Task: estimate the transition-state theory on HSE06-D3(BJ)//r²SCAN+rVV10 result for the reaction O-H* + HfCpCl3 → O-HfCl3* + CpH (HfCpCl3 = trichloro(cyclopentadienyl)hafnium) at a full inhibitor layer of acetic acid (bound by AcOH + OH* → C2H3O2* + H2O; 3.4 per nm²), less one molecule per cell, on amorphous SiO2 with 4.1 OH per 100 Å² of surface (in-plane cell area 1.45 nm², pressure of the gas 10 Pa) (remark: not checked against measurements; one patch of a glass that a learned potential made; the slab has a lower form; with estimated vibrations).
Answer: log10 of the first-order rate constant for reaction of the adsorbed species, in s⁻¹, at 250 °C -2.5